Computed values

Task: estimate the r²SCAN+rVV10 result for a C atom (bonded to 3 C) of intact adsorbed benzaldehyde on hydroxylated m-ZrO2(-111) at a bridging OH coverage of 4.5 nm⁻² (adsorbed at an areal density of 0.75/nm²) (remark: a bond of the surface opens).
Answer: shortest bond length C-C 1.39 Å, longest bond length C-C 1.52 Å and height above the adsorbate-free surface's top heavy atom 1.6 Å